Calculated properties

| compound | space group | system | method | remark | result |
|---|---|---|---|---|---|
| 2H-ScCuO2 | P63/mmc | +2.4% biaxial strain in the (10-10) plane, other dimensions held | r2SCAN | - | total energy per atom referenced to zero strain 17.82 meV per atom; average in-plane normal stress (+ tensile, − compressive) 8.838 GPa |
| ordered SnGePI0.5Br0.5 | - | freestanding sheet, in-plane εxx = εyy = +1.5% | PET-OMAD-S (machine-learned potential) | - | total energy per atom referenced to zero strain 2.367 meV per atom; average in-plane stress (tensile positive) 1.092 N/m |
| RuRh | C2/m | +0.8% biaxial strain in the (100) plane | PET-MAD-S 1.6 (machine-learned potential) | - | total energy per atom referenced to zero strain 3.077 meV per atom; average in-plane normal stress (+ tensile, − compressive) 4.526 GPa |
| orthorhombic WCrGe2Si2 | Amm2, No. 38 | +2% equibiaxial strain in (001) | PBE | - | total energy per atom referenced to zero strain 13.02 meV per atom; average in-plane normal stress (+ tensile, − compressive) 7.409 GPa |
| rock-salt ScN | Fm-3m, No. 225 | -1% equibiaxial strain in (001) | PBEsol | - | total energy per atom referenced to zero strain 3.441 meV per atom; average in-plane normal stress (+ tensile, − compressive) -5.075 GPa |
| A15 V3Ge | Pm-3n | -4.5% biaxial strain in the (001) plane | PET-OMAD-S (machine-learned potential) | - | total energy per atom referenced to zero strain 56.66 meV per atom; average in-plane normal stress (+ tensile, − compressive) -16.66 GPa |
| monoclinic Ga3Al4PAs6 | Cm, No. 8 | +1% equibiaxial strain in (100) | PBE | - | total energy per atom referenced to zero strain 2.035 meV per atom; average in-plane normal stress (+ tensile, − compressive) 1.445 GPa |
| cubic Ta7W | Im-3m, No. 229 | +3% equibiaxial strain in (001) | MACE-MPA-0 (machine-learned potential) | - | total energy per atom referenced to zero strain 20.66 meV per atom; average in-plane normal stress (+ tensile, − compressive) 5.588 GPa |
| orthorhombic W2Co2CuAl3 | Pmmm, No. 47 | +0.75% equibiaxial strain in (100) | PET-OMat-S (machine-learned potential) | doubtful: it relaxed to a cell whose proportions differ from the given one's by over 8% | total energy per atom referenced to zero strain 0.370 meV per atom; average in-plane normal stress (+ tensile, − compressive) 0.500 GPa |
| trigonal Zn3In2S6 | P3m1, No. 156 | +2.25% [1-100] uniaxial strain, lateral dimensions fixed | rev-vdW-DF2 | - | total energy per atom referenced to zero strain 2.973 meV per atom; σ (uniaxial, tension positive) 2.142 GPa |
| monoclinic HfSnS2Se2 | Cm, No. 8 | +1.6% equibiaxial strain in (001) | MACE-MPA-0 (machine-learned potential) | - | total energy per atom referenced to zero strain 2.948 meV per atom; average in-plane normal stress (+ tensile, − compressive) 1.117 GPa |
| Mo2S3Se | - | sheet, +0.5% biaxial strain in its plane | PBEsol | - | total energy per atom referenced to zero strain 0.622 meV per atom; average in-plane stress (tensile positive) 0.814 N/m |